Simulation summary

Si(111) with every top Si atom bearing a single Cl, etch step F2(g) → F (on its neighbour Si) + F (on the site's own Si), with the surface's Si-Si and Si-Si (the named bond) parted, and Si-Cl formed (the first reaction of F2 near the Si-Si back bond of (*Si)2SiCl2; once the site has reacted with 1 Cl2), 1.15 nm² cell by r2SCAN+rVV10 (remark: a structure isn't fully relaxed; an adsorbed atom starts beneath the surface; includes the strain of a crowded layer) => r‡(F-F), bond cleaved in the reaction 1.48 Å, ν_imag of the transition state (lower bound) 165 cm⁻¹
Si0.5Ge0.5(100)-(2×1) surface, each dimer atom capped by one F, etch step F2(g) → F (on a further Ge) + F (on its neighbour Ge and a further Ge), with the surface's Ge-Ge parted (the first reaction of F2 near the Si-Ge back bond of (*Ge)2SiF2; once the site has reacted with 1 F2), near the site: one Ge atom starts bonded to Si at 2.37, Ge at 2.43, Ge at 2.44, Ge at 2.44 Å, 1.22 nm² cell by r2SCAN+rVV10 (remark: one random arrangement of the alloy) => r‡(F-F), bond cleaved in the reaction 1.42 Å, ν_imag of the transition state (lower bound) 80 cm⁻¹